{"formula": "bare Ir(111)", "case": "band of the symmetric Ir-O stretch of O bonded to three Ir (one mode per cell) at the reacting site after the step OH* → O* + H* (earlier: OH is adsorbed alone), 1.0 nm² cell", "xc": "r2SCAN+rVV10", "remark": "not checked against measurements; the product may have lower forms", "per-cell infrared absorption intensity for light polarized normal to the surface [km/mol]": 3.6}
{"formula": "Sb on the Si site at the metastable configuration of the tetragonal MoSi2(110)/α-quartz SiO2(0001) coincidence interface, quartz O-terminated", "case": "one solute atom per 1.59 nm², with SiO2 strained 4.4% and 4% to fit a 9:7 surface-cell match at 19° rotation", "xc": "r2SCAN meta-GGA", "remark": "this method missed its lab check; an idealized interface, with no sites tried inside the SiO2; the partner has distorted; the clean interface may be only metastable; the host has moments that may be an artifact; the conductor would break within itself first; the fracture surfaces are metastable; the bare oxygen-rich face may have a lower form", "Rice-Wang change in work of separation per solute atom, solute on the MoSi2 fracture surface (negative if embrittling) [eV]": -1.62, "change in ideal work of separation per unit area on solute segregation, solute remaining on the MoSi2 surface [J/m²]": -0.16}
{"formula": "zinc-blende GaAs", "sg": "#216", "case": "diffusion of the Te_As-V_As complex, path: the lowest for long-range travel, charge -2", "xc": "DFT (PBEsol)", "remark": "a rival form or path lies close; the same calculation in r2SCAN missed its lab check", "pressure derivative of the migration barrier, dE_m/dP [Å3]": -8.7, "strain derivative of the migration barrier for biaxial strain in the (001) plane (tensile positive), minimum over orientations [meV/%]": -48, "highest slope of migration energy vs. tensile biaxial strain in the (001) plane among hop orientations [meV/%]": 118, "minimum strain derivative of the migration barrier over orientations, uniaxial stress along [110] (tensile strain positive) [meV/%]": -96, "maximum strain derivative of the migration barrier over orientations, uniaxial stress along [110] (tensile strain positive) [meV/%]": 138}
{"formula": "TS2 for cleavage of the Zr–O bond of the ZrO2 model cluster Zr(OH)3-OZr(OH)3 by HF in water", "case": "2 further explicit waters, etchant at 1 mol/L, a path on which the metal first binds the new group; at this point: H transfer", "xc": "ωB97M-V/SMD//B3LYP-D4", "Wiberg bond order (WBO) of the zirconium–oxygen bond to the leaving group": 0.47, "IAO partial charge of the central Zr [e]": 1.79, "q_IAO(leaving O) [e]": -0.86}
{"formula": "(0001)-oriented wurtzite Al0.67Sc0.33N between short-circuited titanium-terminated TiN(111) electrodes", "case": "8 cation planes thick, ordered alloy with zigzag chains of the rarer cation, rock-salt TiN strained to fit the film, abrupt single-domain model, with 1/3 N removed and 1/3 O added for each outermost cation at its top interface, polarized away from the top interface, at the interface that the polarization points toward", "xc": "r2SCAN+rVV10", "remark": "not checked against measurements; the electrode is strained by up to 5.6%", "d_int (last cation plane of the film to first plane of the electrode) [Å]": 2.60, "first-layer buckling of the electrode [Å]": 0.21, "Bader charge per unit area of the electrode half nearer the interface [e/nm²]": 0.00, "average Bader charge of the film's outermost N atoms [e]": -2.23, "z(outermost N) − z(outermost cations) in the film (z pointing outward) [Å]": -0.53}
{"formula": "Cu", "sg": "#225", "case": "randomly placed W atoms on Cu sites, 12.0 defects per 100 lattice sites", "xc": "r2SCAN on PBEsol geometries", "g(E_F), electronic density of states per atom at the Fermi level [states/(eV atom)]": 0.43}
{"formula": "Ga-Zn-O in the amorphous phase (Ga:Zn at. ratio 1:5)", "case": "H atom (neighbours Zn at 1.63 Å (which has 3 O), Zn at 1.77 Å (4 O); nearest O at 2.57 and 2.66 Å) at an O vacancy holding two H (charge 0; as two H on metals; the missing O was bonded to 4 Zn; nearest metals Zn at 2.0 Å, Zn at 2.1 Å, Zn at 2.4 Å, Zn at 2.8 Å and Zn at 2.9 Å)", "xc": "LAK on r2SCAN geometries", "remark": "such values missed their lab check, which had only other elements; a learned potential made the glass; includes a lasting rearrangement of the glass; the sign means little, as η is near 1", "²H quadrupolar coupling constant (C_Q) [MHz]": 0.046, "electric field gradient asymmetry parameter": 0.88}
{"formula": "EtSH adsorbed on hydroxylated tetragonal SrTiO3(001), SrO-ended, with 3.3 OH that bridge two Sr and 3.3 lattice OH per nm²", "case": "molecularly adsorbed at 0.83 per nm²", "xc": "r2SCAN+rVV10", "remark": "the real surface's reconstruction is left out; the surface is metastable, as it has a lower form; at best metastable, as a reacted form is lower in r2SCAN+rVV10", "adsorbate net charge from Bader analysis [e]": -0.06, "adsorption-induced vacuum level shift [eV]": 0.03}
{"formula": "In-Zn-O in the amorphous phase (In:Zn at. ratio 1:1)", "case": "O atom (bonded to 1 In and 3 Zn; 3.43 Å from the defect) (the lower in coupling of 2 such) at an O vacancy holding one H (charge -1; as H on metal; the missing O was bonded to 1 In and 2 Zn; nearest metals Zn at 1.7 Å, In at 1.9 Å, Zn at 2.0 Å, Zn at 3.1 Å and Zn at 3.4 Å)", "xc": "HSE06 on r2SCAN geometries", "remark": "such values missed their lab check; a learned potential made the glass; it may ionize in a larger cell; metals trap two of the electrons, and in HSE06 such forms are almost never as stable as charge +1", "C_Q (e²qQ/h) of ¹⁷O [MHz]": -2.06}
{"formula": "COOH on Ru(10-15) with 0.6 p-cymene nm⁻² preadsorbed", "case": "1.69 nm² cell, cymene: p-cymene", "xc": "r2SCAN+rVV10//rev-vdW-DF2", "remark": "the same calculation in rev-vdW-DF2 missed its lab check on clean surfaces; the search may have missed a lower arrangement of the layer; the clean surface's cell may differ in width", "shift in adsorption energy vs. the clean surface (positive if weaker) [eV]": -0.07}
{"formula": "initially bare Nb(110), after adsorbing 1.1 I per nm²", "case": "reaction I(g) → I(surface), 0.92 nm² cell", "xc": "RPBE//r2SCAN+rVV10", "remark": "r2SCAN+rVV10 missed its lab check", "average reaction energy from zero to this coverage [eV]": -3.43}
{"formula": "GaSb", "sg": "#216", "case": "recoiling Ga atom, 4-fold coordinated by Sb, 144 atoms in the cell, 0 K, knock-on direction ≈3° from [111] and 3° from an outward bond vector, Sb atom 2.6 Å ahead and 0.1 Å off that line", "xc": "r2SCAN molecular dynamics", "remark": "not checked against measurements", "stored energy E_stored of the relaxed displacement damage from a primary knock-on atom of 14.3 eV [eV]": 4.07}
{"formula": "near-interface O_As in an Al2O3/In0.5Ga0.5As(001) stack with an As-terminated In0.5Ga0.5As surface", "case": "interface 1 (Al2O3 on the upper As-terminated (001) face of In0.5Ga0.5As), 4.4 Å into In0.5Ga0.5As, bonded to 2 Ga + 2 In", "xc": "TASK", "remark": "one site in one model; includes a wider rearrangement of the stack; the same calculation in HSE06 missed its lab check", "defect effective U parameter centered on charge state 0 [eV]": -0.39}
{"formula": "Al2Au", "sg": "#225", "case": "S diffusing interstitially, at rest: S in an Au site, Au expelled, highest 3D-diffusion saddle, S neighbours 2 Al, 2 Au, host Al off lattice sites", "xc": "r2SCAN meta-GGA", "ħω of S (softer of two modes perpendicular to the path, fixed host) [meV]": 44, "upper local-mode energy ħω_⊥ of sulfur transverse to the path (frozen host) [meV]": 47}
{"formula": "corundum (Al2O3)", "case": "Si–H defect pair (Si_Al–H_i), net magnetization 0 μB (q = 0), 1 μB (q = -1)", "xc": "HSE06 hybrid DFT", "ΔQ in the one-dimensional configuration coordinate diagram (0/-1) [amu^½ Å]": 1.63, "largest atom displacement on changing charge state, 0/-1 [Å]": 0.15}
{"formula": "hydroxylated α-cristobalite SiO2(101) (single silanols, 4.9 OH/nm²)", "case": "reaction Mg-O-H* + SiCl4 → Mg-O-SiCl3* + HCl (next cycle's ligand exchange; following O-H* + MgCp2 → O-Mg(C5H5)* + CpH and then O-Mg(C5H5)* + H2O → O-Mg(OH)* + CpH; the grafted Mg is bonded to two O and one OH of the surface), computational cell spanning 1.63 nm^2", "xc": "transition-state theory on rev-vdW-DF2//r2SCAN+rVV10", "remark": "r2SCAN+rVV10 missed its lab check on barriers; a higher saddle may lie on the way; the products lie above the transition state; the starting surface has a lower form; this method's largest rise lies between other states", "lg k, k in s⁻¹, for barrier crossing from an intermediate at 100 °C": 9.6, "lg k, k in s⁻¹, for barrier crossing from an intermediate at 200 °C": 10.1, "lg k, k in s⁻¹, for barrier crossing from an intermediate at 300 °C": 10.4, "lg k, k in s⁻¹, for barrier crossing from an intermediate at 400 °C": 10.7}
{"formula": "O_i point defect near the interface of a-Al2O3 on a-InGaZnO4", "case": "4.4 Å from interface 1 in a-InGaZnO4, bonded to 2 O for q = +2 and to 2 Ga + 1 Zn for q = -2", "xc": "HSE06 hybrid DFT", "remark": "one site in one model; a metastable level; includes a wider rearrangement of the stack; the defect moves or rebonds away from this site; not converged with the cell's size; this method missed its lab check; includes rebonding", "Franck–Condon (vertical) transition level from charge -1 to -2, above E_v of a-InGaZnO4 [eV]": 2.99, "E_rel (q: -1 → -2, after the vertical transition) [eV]": 1.47, "Franck–Condon (vertical) transition level from charge -2 to -1, above E_v of a-InGaZnO4 [eV]": 0.37, "E_rel (q: -2 → -1, after the vertical transition) [eV]": 1.14, "ΔQ = (Σ m_i ΔR_i²)^½ between charge states -1 and -2 [amu^½ Å]": 3.6}
{"formula": "CH3CHCH(ads) → CH2CHCH(ads) + H(ads) on Si-terminated Mo5Si3(110)", "xc": "RPBE//rev-vdW-DF2", "remark": "not checked against measurements", "energy change of the surface reaction, each species adsorbed on its own [eV]": 0.10}
{"formula": "reaction Rh(Me-amd)(CO)2* → Rh(CH3NC(CH3)NCH2)(CO)2* + H* on Rh(111) precovered with 23.5 B per nm²", "case": "1.57 nm² cell, Me-amd: N,N'-dimethylacetamidinate", "xc": "RPBE//rev-vdW-DF2", "remark": "the surface itself rearranges; the layer rearranges into a lower form than its reference; an adsorbed state may be short-lived; the layer has a lower arrangement that the search missed; the search may have missed a lower arrangement of the layer", "reverse barrier height, E_b,rev, from products at infinite separation on the surface [eV]": 2.57}
{"formula": "In-Ga-O in the amorphous phase (In:Ga at. ratio 2:1)", "case": "O atom (bonded to 2 In and 1 Ga; 3.16 Å from the defect) at interstitial H (charge -1; as a hydroxyl; nearest metals Ga at 2.4 Å, In at 2.7 Å, In at 2.8 Å, Ga at 2.8 Å and In at 3.0 Å)", "xc": "r2SCAN meta-GGA", "remark": "not checked against measurements; a learned potential made the glass; it may ionize in a larger cell; metals trap two of the electrons, and in HSE06 such forms are almost never as stable as charge +1; without the cell's charged background, about 0.2 eV higher per unit of positive charge; with the core hole its sign may differ", "O 1s BE shift (initial state only) vs. mean O BE of the defect-free film [eV]": -0.44, "ΔE_B(O 1s, initial state) with respect to the same site in the defect-free cell [eV]": -0.03}
{"formula": "wurtzite ZnO", "sg": "#186", "case": "Si–vacancy defect pair (SiZn–VZn), charge 0, C1 symmetry, local vibrational mode: the 5th highest of 5 found about its light atoms, mostly of atoms other than the defect's Si, in a phonon gap", "xc": "r2SCAN meta-GGA", "remark": "its lab check passed, but had no case like this; further local modes may be missing", "²⁸Si→³⁰Si isotope shift of the harmonic frequency for the defect's Si atom [1/cm]": -0.7}
{"formula": "amorphous phase of In-Ga-Zn-O with 2:1:3 cation stoichiometry", "case": "In atom (bonded to 6 O; 2.70 Å from the defect) at interstitial H (charge +1; as a hydroxyl; nearest metals Ga at 2.4 Å, Zn at 2.6 Å, Zn at 2.7 Å, In at 2.7 Å and Ga at 3.0 Å)", "xc": "r2SCAN meta-GGA", "remark": "not checked against measurements; a learned potential made the glass; without the cell's charged background, about 0.2 eV higher per unit of positive charge; with the core hole its sign may differ", "In 1s BE shift (initial state only) vs. mean In BE of the defect-free film [eV]": 0.18, "ΔE_B(In 1s, initial state) with respect to the same site in the defect-free cell [eV]": 0.22}
{"formula": "the reaction PtF6(g) + 2 NH3(g) → Pt(s) + N2(g) + 6 HF(g)", "xc": "optB88-vdW//rev-vdW-DF2", "remark": "this method missed its lab check, putting depositions too far uphill", "electronic energy of reaction [eV]": -6.72, "reaction Gibbs energy at 200 °C with all gaseous species at partial pressures of 1 bar [eV]": -9.55, "reaction Gibbs energy at 300 °C with all gaseous species at partial pressures of 1 bar [eV]": -10.09, "reaction Gibbs energy at 400 °C with all gaseous species at partial pressures of 1 bar [eV]": -10.63}
{"formula": "(2×1)-reconstructed silicon (100) surface with one chlorine atom bonded to each dimer atom", "case": "one impact of a neutral 50 eV Xe atom, perpendicular incidence, target point 0.1 Å from the highest Si, line 0.75 Å from Cl lying 1.9 Å above the top and 0.10 Å from Si lying at the top, substrate at 0 K, depth zero at the host's highest atom and negative above it", "xc": "r2SCAN molecular dynamics", "remark": "one trajectory, not a mean", "instantaneous depth of the bombarding particle 55.3 fs into the trajectory [Å]": -2.01, "instantaneous depth of the bombarding particle 182.7 fs into the trajectory [Å]": 1.62, "instantaneous depth of the bombarding particle 365.7 fs into the trajectory [Å]": 0.29, "instantaneous depth of the bombarding particle 560.7 fs into the trajectory [Å]": -2.39, "instantaneous depth of the bombarding particle 812.7 fs into the trajectory [Å]": -5.81}
{"formula": "bare Pd(111) following bromine adsorption, 3.8 × 10¹⁴ cm⁻² Br added", "case": "removal of one surface atom as PdBr2(g), in-plane supercell area: 0.79 nm2", "xc": "RPBE//r2SCAN+rVV10", "remark": "not checked against measurements; an upper bound; its electronic state is in doubt; r2SCAN+rVV10's magnetism here may be an artefact", "removal energy at the easiest site found, with any ligands taken from the surface [eV]": 3.69}
{"formula": "an extra O atom in amorphous Cu50Ta50", "case": "in one cell, at the most stable site, with nearby atoms Ta 2.12, Ta 2.15, Ta 2.17, Ta 2.24, Ta 2.25, Ta 2.31 Å away, without zero-point energy", "xc": "RPBE on rescaled r2SCAN geometries", "remark": "not checked against measurements; a learned potential made the glass", "energy change per atom on dissolving from triplet O2 gas into the most stable site [eV]": -3.36}
{"formula": "HI* + O* → OH* + I* on NiAl (100), Al-terminated surface", "xc": "optB88-vdW//rev-vdW-DF2", "remark": "not checked against measurements", "energy change of the surface reaction, each species adsorbed on its own [eV]": -1.91}
{"formula": "the aqueous cleavage of the Ge-Ge bond of GeH(GeH3)(OH)-GeH3 (a cluster model of germanium) by NH2O⁻", "case": "3 further explicit waters, etchant at 1 mol/L, associative path", "xc": "ωB97M-V/C-PCM//B3LYP-D4", "remark": "this method missed its lab check; no saddle was found, so a constrained structure stands in for it", "Gibbs energy of activation Δ‡G for TS1 measured from the isolated reactants (formation of the Ge-O bond, 25 °C) [kJ mol⁻¹]": 30.4}
{"formula": "CH2NH2* → CHNH2* + H* on η2-CuAl(001) (Al/Cu-terminated, axis convention b < c < a)", "xc": "harmonic transition-state theory on optB88-vdW//rev-vdW-DF2", "remark": "the same calculation in rev-vdW-DF2 missed its lab check on barriers; a much lower path may exist", "log10(k_f/s⁻¹) at 200 °C": -2.6, "log10(k_f/s⁻¹) at 300 °C": 0.3, "log10(k_f/s⁻¹) at 400 °C": 2.4, "log10 of the reverse reaction rate per site in s⁻¹ at unit coverages and 300 °C": 5.7}
{"formula": "monoclinic HfO2", "sg": "P21/c", "case": "C on O's site next to Nb on Hf's site, charge +2, spin 1/2, on the O site with 3 Hf at a mean 2.08 Å, about C1 symmetry, nucleus: Hf with 7 O at 2.02 to 2.24 Å, 3.1 Å from the atom with the most spin", "xc": "r2SCAN on HSE06 geometries", "spin density integrated over the atom's Voronoi cell [electrons]": 0.011}
{"formula": "GeS2 with an amorphous structure", "case": "reaction S-S + CH3OH → S-OCH3 + H-S of one molecule with one S-S bond, one 2.06 Å target bond screened for a low TS, attacked S coordinated by 1 S and 1 Ge, leaving S coordinated by 1 S and 1 Ge at 100° to the bond", "xc": "r2SCAN+rVV10", "remark": "this method missed its lab check on reaction energies; a learned potential made the glass; other bonds change too", "reaction free energy ΔG (T = 25 °C, p = 1 bar for each gas) [eV]": 1.64, "reaction free energy ΔG (T = 400 °C, p = 1 bar for each gas) [eV]": 2.30, "reaction free energy ΔG (T = 900 °C, p = 1 bar for each gas) [eV]": 3.12}
{"formula": "Co(CO)4 adsorbed on Co/Si-terminated CoSi(100) precovered with 4.3 I per nm²", "case": "1.17 nm² cell", "xc": "rev-vdW-DF2", "remark": "it may split as it lands", "shortest Co-Si distance (adsorbate Co, surface Si) [Å]": 2.38, "nearest-neighbor distance from adsorbate Co to surface Co [Å]": 2.58, "shortest C-Co distance (adsorbate C, surface Co) [Å]": 1.84, "longest cobalt-carbon bond length in the adsorbate [Å]": 2.00, "longest carbon-oxygen bond length in the adsorbate [Å]": 1.18}